- F4NaRb3 (R-3m, #166): r2SCAN meta-GGA static permittivity 7
- K2SeTe2 (Immm, #71): r²SCAN+rVV10 with independent particles and HSE06's gap, where absorption reaches 1 per μm (remark: by direct transitions alone, 0.50 eV above the indirect gap) photon energy at which absorption reaches 1 per μm 1.55 eV